DFT results

## Ba1 Gd2 Se4 in No. 62
PBE+U results
lattice constant a: 12.89 Å
lattice constant b: 4.262 Å
lattice constant c: 15.35 Å

## cubic perovskite lead titanium oxide
r2SCANh results
calculated band gap: 2.6 eV

## Zr3NbC4 in Pm-3m
PW91 results
formation energy: -0.9 eV/atom

## As2 Ga2 In1 P1 in No. 156, +3% uniaxial strain parallel to [11-20]
DFT-r2SCAN results
energy relative to the unstrained cell: 6.628 meV/atom
uniaxial stress, positive in tension: 2.922 GPa

## LuCuF2Cl2 in P4mm
PBE+D3(BJ) results
formation energy: -2.2 eV/atom

## Ni3Cd3Se4 in Pm
DFT-PBE results
density of states within about 0.2 eV of the Fermi level: 0.489 states/eV per atom

## S6 Sn2 Ta1 in No. 164
DFT-r2SCAN results
remark: doubtful: it includes the strain energy of another functional's geometry
formation energy: -0.7 eV/atom

## Ca1 Cr2 O5 Sr1 in No. 47
DFT-PBEsol results
remark: not the ground state
density of states within about 0.2 eV of the Fermi level: 0.650 states/eV per atom
spin polarisation near the Fermi level: 87.97 %

## Al2 Lu1 O6 Y1 in No. 155
SevenNet-l3i5 (machine-learned potential) results
remark: without LO-TO splitting
highest zone-center phonon frequency: 735 cm-1

## ordered In0.5Ga0.5As0.5Sb0.5 in No. 25, (100) in-plane biaxial strain of -0.8%
PET-OMat-S (machine-learned potential) results
energy relative to the unstrained cell: 1.101 meV/atom
mean in-plane stress, positive in tension: -0.748 GPa

## Hf1 Li5 P3 in No. 15, (001) in-plane biaxial strain of -1.6%
DFT-PBE results
lattice constant a: 13.09 Å
lattice constant b: 5.924 Å
lattice constant c: 8.503 Å
density: 3.247 g/cm³
mean distance to the nearest neighbour: 2.517 Å
shortest distance from Li to its first shell of neighbours: 2.487 Å

## ordered InTe0.5Se0.25S0.25 in No. 6
PBE0 results
calculated smallest direct gap: 2.425 eV

## Bi2 Ge1 Te4, two-dimensional structure, in-plane uniaxial ε = +0.8%, ⊥ shortest lattice translation
HSE06@PBE results
calculated smallest direct gap: 1.484 eV

## C2 K2 Pt1 in No. 164, +3% uniaxial strain parallel to [11-20]
DFT-PBE results
energy relative to the unstrained cell: 1.806 meV/atom
uniaxial stress, positive in tension: 0.784 GPa

## Bi4 Ge1 Te7 in No. 164
DFT (LDA) results
mean electron effective mass: 0.11 m_e
experiment: electron mass = 0.27 m_e (298 K, conductivity mass, strongly degenerate n-type, plasma-edge reflectivity)

## Ag3 Li1 O2 in No. 224, using the Na3LiO2 cell parameters
DFT (LDA) results
density of states within about 0.4 eV of the Fermi level: 0.520 states/eV per atom

## Cd6 Se5 Te1 in No. 8, (010) in-plane biaxial strain of +1.5%
Stillinger-Weber (force field) results
energy relative to the unstrained cell: 3.983 meV/atom
mean in-plane stress, positive in tension: 1.465 GPa

## Al2 Co8 Nb1 W1 in No. 156
PET-OMat-S (machine-learned potential) results
formation energy: -0.2 eV/atom

## Bi2 Br1 Lu1 O4 in No. 123, using the NdBi2O4Br cell parameters
DFT-PBE results
calculated band gap: 1.3 eV

## niobia in No. 10
DFT-PBE results
formation energy: -2.7 eV/atom
experiment: formation enthalpy = -454 kcal/mol (high-temperature form, 298 K)

## Hf1 O6 Ru1 Sn2 in No. 123
DFT-HSE06 results
calculated band gap: 0.0 eV

## t-zirconium oxide, (001) in-plane biaxial strain of +3.6%
DFT-PBE results
lowest optical phonon at the zone centre (negative if imaginary): -75.39 cm⁻¹
mean electronic relative permittivity: 5.591
long-wavelength refractive index (mean over directions): 2.365
birefringence (extraordinary less ordinary index): -0.246
experiment: ZrO2 (tetragonal, P42/nmc): refractive index = 2.05 (film, visible region, approximate); unstrained ZrO2 (baddeleyite, P21/c): size of the birefringence = 0.07 (single crystal, at 589 nm); unstrained ZrO2 (tetragonal, P42/nmc): electronic permittivity = 4.9 (orientation average)

## Ca3Ga2O5Cl2 in I4/mmm
PBE+D3(BJ) results
volume: 14 Å³/atom

## O5 Ta1 V1 in No. 11, (001) in-plane biaxial strain of +3.6%
PBE+D3(BJ) results
remark: doubtful
hole mass (harmonic mean over directions): 2.094 m_e